DFT-r2SCAN gives orthorhombic Rb2Ti2O5 (space group Pbam) a bulk modulus of 84 GPa.

r2SCAN+rVV10 predicts that the (100) surface of Al4Sb3As (space group P-43m) has a surface energy of 1.0 J/m².

r2SCAN+U predicts that cubic Ba2CaCrO6 (space group Fm-3m) has a formation energy of -2.6 eV per atom.

DFT-r2SCAN gives CaCu5-type ThCo5 (spin-restricted) a density of 10.97 g/cm³, a cohesive energy of 4.73 eV/atom and a states at Fermi level of 1.838 per eV per atom.

DFT-r2SCAN predicts that Pd2AuPb (space group P4/mmm) has a formation energy of -0.2 eV per atom.

r2SCAN+D4 gives tetragonal AuPO4 (space group P4/n) a volume of 14 Å³ per atom.

DFT-r2SCAN gives monoclinic Pb2UO5 (space group C2/c) an electronic permittivity by r2SCAN of 5.29.

DFT-r2SCAN gives monoclinic TaSbO4F2 (space group C2) a volume of 14 Å³ per atom.

DFT-r2SCAN gives triclinic In17Mo2TcSbO36 (space group P1) a density of 7.00 g/cm³, an energy above competing phases of 38 meV/atom and a cohesive energy of 4.69 eV/atom.

DFT-PBEsol predicts that tetragonal Sr3MgOs2Si3 (space group P4/nmm) has a formation energy of -0.4 eV per atom.

r2SCAN+D4 predicts that the (1 0 0) surface of monoclinic ZrTe3 (space group C2/m) has a surface energy of 0.1 J/m².

r2SCANh gives rhombohedral RuBe2H6 (space group R-3) a calculated least direct gap of 4.63 eV, a calculated band gap with spin-orbit coupling of 4.27 eV, a density of 3.00 g/cm³ and an energy above competing phases of 14 meV/atom.

DFT-r2SCAN gives a neutral Cu-site vacancy in monoclinic Li3Tl3Cu2In2S10 (space group C2) (Cu-rich) a formation energy of 1.4 eV.

DFT-r2SCAN gives the (1 0 -1) surface of monoclinic Al2Si2O7 (space group P21/c) a surface energy of 1.3 J/m².

DFT-r2SCAN gives monoclinic K3Er2IrS6 (space group C2/m) a bulk modulus of 53 GPa.

r2SCAN+rVV10 gives PbBeF4 (space group Pnma) a formation energy of -3.1 eV per atom.